the reaction TaI2* → TaI* + I* on Al-terminated Al3Ta(110) precovered with 9.3 C per nm², 1.4 nm² cell by optB88-vdW//rev-vdW-DF2 (remark: the same calculation in rev-vdW-DF2 missed its lab check on clean surfaces' barriers; the surface itself rearranges; the layer rearranges into a lower form than its reference; a pose with a barely broken bond is lower; an adsorbed state may be short-lived; the layer has a lower arrangement that the search missed; counts from the reactant's rearranged layer; the top may be too high, as its layer is in a higher form than the reactant's; the search may have missed a lower arrangement of the layer; may include a further rebuilding of the surface) -> intrinsic activation energy of the surface step, from the adsorbed reactant 0.50 eV
clean α-Al2O3(1-102) slab, O atom (bonded to C, and to Al of the surface; accepting an H bond from O) of intact adsorbed acetylacetone (enol), at a coverage of 0.82/nm² by PBEsol ΔSCF on r²SCAN+rVV10 geometries (remark: at best metastable, as a reacted form is lower) -> O 1s binding energy (referenced to the vacuum level of the adsorbate-free surface, calibrated to one measured line) 538.28 eV, XPS chemical shift of O 1s from the substrate component 2.15 eV
Ru (ruthenium) (space group P6_3/mmc, #194), Ti-F complex (substitutional Ti and off-center substitutional F on two Ru sites), supercell of 96 sites, pair distance 1.98 Å, ideal sites 2.65 Å apart, 2 shared host neighbours, F with 2 neighbouring Ru by PBEsol on rescaled r²SCAN geometries (remark: the same calculation in r2SCAN missed its lab check on indium's pairs in Cu and Ag; may include binding to the vacancy beside F; the interaction reaches far, so further shells and periodic images may matter) -> E_b (positive if bound) 0.963 eV
α-cristobalite SiO2(101) surface with 4.9 single silanol groups per nm², band of the torsion of OH bonded to Si (mixed with the bend of OH bonded to Hf; the lower in wavenumber of 2 such; one mode per cell) at the reacting site after the step Hf-O-H* + GaMe3 → Hf-O-GaMe2* + CH4 (earlier: HfCl4 binds at O-H and loses Cl as HCl, then H2O replaces the grafted group's Cl with OH, releasing HCl (three times)), 1.6 nm² surface cell by r²SCAN+rVV10 (remark: such values missed their lab check in r2SCAN+rVV10; the product may have lower forms) -> harmonic frequency 782 1/cm
amorphous multicomponent oxide with In, Ga and Zn cations in a mole ratio of 2:3:1, Zn atom (bonded to 6 O; to 5 O without the defect; 2.17 Å from the defect) at interstitial H (charge -1; as a hydroxyl; nearest metals Zn at 2.2 Å, In at 2.4 Å, In at 2.6 Å, In at 2.8 Å and Ga at 3.3 Å) by r2SCAN (remark: such values missed their lab check; a learned potential made the glass; metals trap two of the electrons, and in HSE06 such forms are almost never as stable as charge +1) -> ⁶⁷Zn NQCC (C_Q) 3.9 MHz, electric field gradient asymmetry parameter 0.75
ferroelectric orthorhombic hafnium oxide, scandium-zirconium pair (Sc_Hf–Zr_Hf), charge 0, spin 1/2, about C1 symmetry, nucleus: Zr with 7 O at 2.02 to 2.29 Å, part of the defect, 3.73 Å from the atom with the most spin by DD-PBE0 on HSE06 geometries (remark: the isotropic part is numerically unsure by about 3 MHz; the electron may be partly the host's own; the isotropic part lacks core polarization) -> isotropic ⁹¹Zr HFCC 0.74 MHz
amorphous SiOCN with 11% H (modelled as Si40O40N18C10H14), reaction Si-N + CH3OH → Si-OCH3 + H-N of one molecule with one Si-N bond, at one 1.75 Å bond picked for a low product, with the attacked Si bonded to 2 O and 2 N, and the leaving N to 3 Si at angles of 125° and 126° to the bond by r²SCAN+rVV10 (remark: this method missed its lab check on reaction energies; the glass is a bond-switching model) -> G(products) − G(reactants) at 25 °C with each gas at 1 bar -0.87 eV, G(products) − G(reactants) at 400 °C with each gas at 1 bar -0.18 eV, G(products) − G(reactants) at 900 °C with each gas at 1 bar 0.69 eV
B1 magnesium oxide, gallium-gallium pair (Ga_Mg–Ga_Mg), charge -1, spin 1/2, about C2h symmetry, nucleus: Mg with 6 O at 2.07 to 2.12 Å, 4.23 Å from the atom with the most spin, mean of 2 alike by HSE06 (remark: this charge is never the stable one; the isotropic part lacks core polarization) -> smallest-magnitude principal value of the ²⁵Mg hyperfine tensor -2.28 MHz, intermediate-magnitude principal value of the ²⁵Mg hyperfine tensor -2.29 MHz, ²⁵Mg HFC principal component A_ii (largest in magnitude) -2.86 MHz
RuSi (ruthenium monosilicide) (space group Pm-3m, #221), substitutional indium on the ruthenium site by PBEsol on r²SCAN geometries (remark: not checked against measurements; may not be converged with the cell's size) -> In impurity formation energy, referenced to bulk In and bulk Ru 5.23 eV
H/Si(110) at a coverage of one H on every top-layer Si atom, etch step (*Si)(*SiH)2SiI + HI(g) → (*SiH)2SiI2 + *SiH (HI breaking the Si-Si back bond), cell area 1.25 nm² by transition-state theory on HSE06-D3(BJ)//r²SCAN+rVV10 (remark: r2SCAN+rVV10 missed its lab check on barriers) -> log10 of the reaction rate per free site in s⁻¹ from the gas phase at 1 Torr and 25 °C -34.3, log10 of the reaction rate per free site in s⁻¹ from the gas phase at 1 Torr and 250 °C -18.2, log10 of the reaction rate per free site in s⁻¹ from the gas phase at 1 Torr and 600 °C -9.5, log base 10 of the per-second reaction rate constant of the adsorbed species at 25 °C -28.9, log base 10 of the per-second reaction rate constant of the adsorbed species at 250 °C -11.2, log base 10 of the per-second reaction rate constant of the adsorbed species at 600 °C -1.7
4H-SiC (space group P63mc), N on C's site next to S on C's site, in its lowest form at each charge by HSE06 (remark: not checked against measurements) -> lowest principal elastic dipole moment at charge 0 (positive sign: defect expands the lattice) 8.7 eV, median of the three elastic dipole tensor eigenvalues for the defect with charge 0 (positive when the crystal tends to expand) 12.5 eV, P_1 in the 0 charge state (elastic dipole principal values ordered P_1 ≥ P_2 ≥ P_3, positive for dilatation of the crystal) 21.1 eV
gas-phase silylation Ir(hfac)(CO)2 + SiH4 → Ir(SiH3)(CO)2 + Hhfac, Hhfac: hexafluoroacetylacetone (enol), hfac: hexafluoroacetylacetonate by transition-state theory with Eckart tunneling on PW6B95-D3(BJ)//ωB97X-D3(BJ) (remark: not checked against measurements) -> base-10 logarithm of the limiting high-pressure rate constant k_∞ in cm³ molecule⁻¹ s⁻¹ at 100 °C -24.8, base-10 logarithm of the limiting high-pressure rate constant k_∞ in cm³ molecule⁻¹ s⁻¹ at 200 °C -22.1, base-10 logarithm of the limiting high-pressure rate constant k_∞ in cm³ molecule⁻¹ s⁻¹ at 300 °C -20.4, base-10 logarithm of the limiting high-pressure rate constant k_∞ in cm³ molecule⁻¹ s⁻¹ at 400 °C -19.3
B1 lead sulfide, interstitial boron atom by DD-RSH-CAM (remark: a lower state may be missing; this method missed its lab check) -> most positive thermodynamically stable charge state 3 e, lowest charge state that is stable 0.00 e
a 3-atom Co cluster on bare monoclinic ZrO2(-111), lowest form found, unreacted with the surface by PBEsol (remark: the same calculation in r2SCAN+rVV10 missed its lab check) -> formation energy per atom with respect to bulk metal 2.23 eV, per-atom atomisation energy of the adsorbed cluster into gas-phase atoms, leaving the clean slab 3.59 eV
amorphous In-Ga-O with In:Ga = 1:5, 60 Ga atoms, non-defective cell, melt-quench realization 3 by HSE06 on r²SCAN geometries (remark: such values missed their lab check; a learned potential made the glass) -> site-averaged absolute value of C_Q for ⁷¹Ga (all Ga sites) 17.7 MHz, mean abs(C_Q) of ⁷¹Ga (39 sites, Ga–O CN = 4) 17.6 MHz, mean abs(C_Q) of ⁷¹Ga (20 sites, Ga–O CN = 5) 17.7 MHz
amorphous Ga-Zn-O with Ga:Zn = 2:1, Ga atom (bonded to 4 O; 3.95 Å from the defect) at interstitial H (charge -1; as a hydroxyl; nearest metals Ga at 2.5 Å, Zn at 2.5 Å, Ga at 2.5 Å, Ga at 2.7 Å and Ga at 2.8 Å) by HSE06 on r²SCAN geometries (remark: such values missed their lab check; a learned potential made the glass; metals trap two of the electrons) -> NQCC C_Q for Ga-71 12.2 MHz
Ge4Se3S (space group P-1, #2), substitutional nitrogen on the selenium site, ordered compound, not a random alloy, Wyckoff site 2i, 3 × Ge at d_avg = 2.56 Å by HSE06 (remark: this charge state isn't settled) -> shortest N–Ge bond length, q = +1 1.91 Å, magnitude of the N displacement from its lattice site for defect charge +1 0.61 Å
wurtzite gallium nitride (space group P6_3mc, #186), oxygen-fluorine pair (O_N–F_i), Cs geometry, charge q = 0 by RPBE at r²SCAN's lattice -> minimum O-Ga bond distance at the defect in the 72-site cell with one k-point 1.880 Å, minimum F-Ga bond distance at the defect in the 72-site cell with one k-point 1.948 Å
near-interface V_N, Si3N4 on the polar faces of Al0.25Ga0.75N, a-Si3N4, 5.0 Å from interface 1 on metal-polar Al0.25Ga0.75N(0001), site with 3 Si neighbours by r2SCAN (remark: one site in one model; a metastable level in HSE06; the glass itself may hold the carrier; includes a wider rearrangement of the stack; the carrier is trapped on other atoms nearby; its rebonding leaves an atom further out short of a bond; the same calculation in HSE06 missed its lab check) -> thermodynamic charge-state transition energy (+3/+2) from the valence band top of Al0.25Ga0.75N 0.67 eV
diffusion of the substitutional Ru–V_Rh complex along the [1-10]-axis Σ3 (112) symmetric tilt grain boundary of RhAl (CsCl type) by PBEsol (remark: not checked against measurements) -> migration energy along [1-10] 3.44 eV, migration energy along [11-1] 4.14 eV, minimum migration barrier over directions, relative to the bulk value -0.68 eV, migration barrier in the easiest direction minus the bulk's, plus the segregation energy -0.71 eV
Li atom inserted into amorphous Ni50Zr50, geometry-optimized from the largest cavities, site average by RPBE on r²SCAN geometries (remark: not checked against measurements; a learned potential made the glass; some hops end in hardly any well) -> E_sol at the TS of the minimum-barrier hop (vs. bulk Li) 1.43 eV
COOH adsorbed on Cl-precovered Ir(111) with 7.8 Cl atoms per nm², supercell area of 1.03 nm² by rev-vdW-DF2 (remark: the layer rearranges into a higher form than its reference, and a lower one may exist; the search may have missed a lower arrangement of the layer) -> q_Bader(ads) -0.20 e, work function shift upon adsorption 0.04 eV, highest-frequency harmonic mode of the adsorbate 2883 1/cm
As dangling bond (backed by one Al, one Ga and one In) with added S near the interface of Al2O3 on As-terminated In0.5Ga0.5As(001), within In0.5Ga0.5As at 0.8 Å from interface 2, formed by Al2O3 and the lower In0.5Ga0.5As(001) surface terminated by arsenic by HISS (remark: one site in one model; a lower structure may be missing; the passivant also bonds to other atoms; a nearby site is lower; a lower state of another sort isn't counted; the same calculation in HSE06 missed its lab check) -> thermodynamic charge-state transition energy (0/-1) from the valence band top of In0.5Ga0.5As 0.33 eV
InGaZnO4 (IGZO) (space group P2/m, #10), substitutional tungsten on the indium site, Ga and Zn ordered in rows, charge +1, spin 1, on the In site with 6 O at a mean 2.19 Å, about C2h symmetry, nucleus: O with 1 W at 2.02 Å, 1 Zn at 2.04 Å and 2 In at 2.19 to 2.25 Å, 2.02 Å from the atom with the most spin, mean of 4 alike by PBEsol on HSE06 geometries (remark: sensitive to the k-mesh) -> ¹⁷O hyperfine coupling (A_xx + A_yy + A_zz)/3 -4.55 MHz, ¹⁷O anisotropic HFCC A_aniso (A∥ = A_iso + 2A_aniso) -2.31 MHz, nuclear quadrupole coupling constant of ¹⁷O 0.40 MHz, net unpaired spin inside the atomic Voronoi polyhedron 0.049 electrons